DFT results

formula; case; functional; remark; result
amorphous Hf2Si2O5N2 network; reaction Hf-O + HBr → Hf-Br + H-O of one molecule with one Hf-O bond, at one 2.02 Å bond picked for a low transition state, with the attacked Hf bonded to 3 O and 2 N, and the leaving O to 1 Si and 1 Hf at an angle of 104° to the bond, in the product; r²SCAN+rVV10; "a learned potential made the glass; the attacked bond doesn't fully break"; "Hf–O distance for the scissile bond (attacked to departing atom) 2.21 Å; distance between the attacked Hf and the Br of the molecule 2.80 Å; distance between the Br of the molecule and the transferred H 2.19 Å; distance of the transferred hydrogen atom from the leaving oxygen atom 0.99 Å"
amorphous HfSiO4 network; reaction Hf-O + H2S → Hf-SH + H-O of one molecule with one Hf-O bond, pre-reaction complex at one 2.09 Å bond chosen for its low TS energy, attacked Hf coordinated by 6 O, leaving O by 3 Hf at 97° and 151° to that bond; r²SCAN+rVV10; a learned potential made the glass; "Hf–O distance for the scissile bond (attacked to departing atom) 2.09 Å; distance between the attacked Hf and the S of the molecule 2.72 Å; distance between the S of the molecule and the transferred H 1.35 Å; distance of the transferred hydrogen atom from the leaving oxygen atom 3.21 Å"